Computed values

- TbYV2O8 in I-4m2: r2SCAN (remark: 4f levels left out) energy above hull 0.0 meV/atom, density 4.94 g/cm³
- CuNiSe2 in P-1: r2SCAN mean Bader basin volume (Cu) 12.2 Å³, mean Bader basin volume (Ni) 11.6 Å³, mean Bader basin volume (Se) 21.4 Å³
- SrCa5Te6 in C2/m: r2SCAN+rVV10 bulk over shear modulus 1.54, longitudinal sound speed 4.14 km/s, transverse sound speed 2.44 km/s, mean sound speed 2.71 km/s, Debye temperature 252 K, minimum lattice thermal conductivity 0.49 W/(m K)
- Y4ZnGa3 in Pmm2: r2SCAN resistivity times mean free path along worst axis 40.0 ×10⁻¹⁶ Ω m², spin polarisation of current 25 %
- beta-indium(III) iodate: r2SCAN + spin-orbit coupling valence spin splitting 0.00 meV, valence spin splitting coefficient α 0.00 eV Å, conduction spin splitting 0.00 meV, conduction spin splitting coefficient α 0.00 eV Å
- KLiHg2F8 in P-1: r2SCAN shifted to the HSE06 gap refractive index at 589 nm (at 50° from c) 1.50, refractive index at 589 nm (at 47° from c) 2.21, refractive index at 589 nm (at 37° from a) 2.60
- YRhO3 in Cmcm: r2SCAN calculated band gap 1.36 eV
- Ba2PtAs2 in C2/m: r2SCAN+rVV10 bulk modulus 55 GPa
- gamma-calcium metaphosphate: r2SCAN shifted to the HSE06 gap refractive index at 589 nm (at 21° from c) 1.58, refractive index at 589 nm (at 18° from a) 1.60, refractive index at 589 nm (along b) 1.60 [experiment: CaP2O6 (phase not stated): refractive index 1.595 (at 589 nm, in the basal plane, uniaxial form)]
- AgTeOF3 in P42/n: r2SCAN mean Bader basin volume (Ag) 19.7 Å³, mean Bader basin volume (Te) 15.4 Å³, mean Bader basin volume (O) 13.3 Å³, mean Bader basin volume (F) 13.5 Å³
- Fe2Co2Al in R-3m: r2SCAN elastic constant (C11) 349 GPa, elastic constant (C12) 96.6 GPa, elastic constant (C13) 80.8 GPa, elastic constant (C33) 365 GPa, elastic constant (C44) 91.9 GPa, elastic constant (C14) -41.9 GPa
- Fr2PuBr6 in P-3m1: r2SCAN+rVV10 electron density of states mass 11 m_e, effective density of conduction states at 300 K 8.7e+20 per cm³, distance to the next conduction band of its spin 0.12 eV, hole mass 5.3 m_e, hole density of states mass 7.8 m_e, effective density of valence states at 300 K 5.5e+20 per cm³
- C3H7Br2NO2Pb in P2_1/c: r2SCAN+rVV10 field gradient Vzz (N) 1.65 ×10²¹ V/m², field gradient's asymmetry (N) 0.71, quadrupole coupling size (N) 0.817 MHz, highest NQR line (N) 0.757 MHz, field gradient Vzz (Pb) 6.46 ×10²¹ V/m², field gradient's asymmetry (Pb) 0.54
- CAS2 (CaAl2Si2O8) in P2_1: r2SCAN field gradient Vzz (Ca) 4.74 ×10²¹ V/m², field gradient's asymmetry (Ca) 0.39, quadrupole coupling size (Ca) 4.67 MHz, highest NQR line (Ca) 0.986 MHz
- Ca3NiZn3 in C2/m: r2SCAN interband ε2 (3 eV) 5.4, interband ε2 (5 eV) 2.9
- YIrB4 in Cmmm: r2SCAN reflectance (450 nm) 41 %, reflectance (550 nm) 35 %, reflectance (633 nm) 32 %, reflectance (650 nm) 32 %